First-principles data

beta-silicon nitride (P6_3/m, hexagonal), N on the Si site (NSi), charge -2, spin 1/2, about C1 symmetry | PBEsol on HSE06 geometries | total nitrogen spin population 0.91 electrons | total silicon spin population 0.09 electrons
sinoite (disilicon dinitride oxide), substitutional Zn on the Si site (ZnSi), charge 0, spin 1, about C1 symmetry | r2SCAN on HSE06 geometries | total nitrogen spin population 1.78 electrons | total oxygen spin population 0.15 electrons | total silicon spin population 0.00 electrons | total zinc spin population 0.06 electrons
diamond cubic silicon, substitutional Pt dopant next to a substitutional N dopant (PtSi–NSi), charge 0, spin 1/2, about C1 symmetry | HSE06 hybrid DFT (remark: this charge is never the stable one) | total nitrogen spin population 0.02 electrons | total platinum spin population 0.26 electrons | total silicon spin population 0.72 electrons